DFT results

crystal & symmetry & system & method & remark & theoretical bandgap [eV] & observed \\
\hline
Ba2ScO3 & Immm & +1.5% uniaxial strain along [001], other dimensions held & rev-vdW-DF2 & - & 0.00 & - \\
Mg$_2$Zn$_3$CdSe$_2$Te$_4$ & C2, no. 5 & - & PBEsol & - & 1.10 & - \\
Sc$_2$S$_2$Se & Immm, no. 71 & +2% [001] uniaxial strain, lateral dimensions fixed & PBEsol & - & 1.06 & - \\
SiS$_2$ & Pnnm, no. 58 & - & r2SCAN50 & - & 3.99 & - \\
SnSi$_4$Ge$_2$C & Cm, no. 8 & (001) plane strained biaxially by -1.5% & HISS & - & 0.00 & - \\
Ti$_3$Sn & Pm$\bar{3}$m, no. 221 & - & WC & - & 0.00 & - \\
BaCaCuAl & R3m, no. 160 & - & HSE06 & - & 0.00 & - \\
ScAgS$_2$ & P$\bar{3}$m1, no. 164 & - & HSE06 & - & 1.93 & - \\
ordered GaP$_{0.8}$As$_{0.2}$ & R3m, no. 160 & - & AM05 & - & 1.30 & GaP0.8As0.2 (alloy, F-43m): band gap = 2.06 eV (polycrystal, indirect, photovoltaic and luminescence) \\
pyrochlore Lu$_2$Ti$_2$O$_7$ & - & (001) plane strained biaxially by +1% & LDA & - & 2.49 & - \\
AuSbS2 & Pnma & - & DSH & - & 1.40 & - \\
ordered MgS$_{0.5}$Te$_{0.5}$ & P3m1, no. 156 & (0001) plane strained biaxially by +0.75% & CAM-B3LYP & - & 5.09 & - \\
Al5N2AsSb2 & R3m & - & HSE06 & doubtful: it relaxed to a cell whose proportions differ from the given one's by over 8% & 0.00 & - \\
FrRb$_2$Ag$_3$P$_2$ & R$\bar{3}$m, no. 166 & - & DD-r2SCANH & - & 2.33 & - \\
TiGe & Cmcm, no. 63 & - & BEEF-vdW & - & 0.00 & - \\
NbVFe & Imma, no. 74 & - & HSEsol & - & 0.00 & - \\
Ti$_5$Mo$_3$ & Pmm2, no. 25 & - & LDA (VWN) & - & 0.00 & Ti0.625Mo0.375 (alloy, bcc, Im-3m): band gap = 0 eV (a metal, no gap) \\
SnGeSi6 & Pm & +2.25% shear strain between [100] and [001] & GFN1-xTB (tight binding) & - & 0.00 & - \\
Ca$_4$Ru & Pm$\bar{3}$m, no. 221 & - & LDA & - & 0.00 & - \\
CaF$_2$ & P4$_2$/mnm, no. 136 & - & HSE06 & - & 8.98 & CaF2 (Fm-3m): band gap = 12.0 eV (approximate value) \\
AgLa$_2$Y & I$\bar{4}$m2, no. 119 & lattice fixed to that of MgLa$_2$Y & HISS & - & 0.00 & - \\
AlSiCN & P3m1, no. 156 & - & r2SCAN & - & 3.88 & - \\
Cs$_2$GeCl$_2$I$_2$ & I4/mmm, no. 139 & - & HSE06 & - & 2.29 & - \\
InAlO3 & R3m & at 3 GPa & MN12-SX & - & 3.47 & - \\